DFT results

| compound | case | method | remark | estimated asymptotic outward kinetic energy of O for an initial recoil energy of 5.101 eV [eV] | estimated asymptotic outward kinetic energy of O for an initial recoil energy of 7.005 eV [eV] |
|---|---|---|---|---|---|
| initially clean Ru(10-10) with 13.1 O atoms added per nm² | recoil ejection of O from the surface, kick along the outward normal to the O atom, which has 2 O-Ru bonds to the surface and is outermost, 0.92 nm² cell at 0 K | r2SCAN molecular dynamics | not checked against measurements | 0.18 | 2.11 |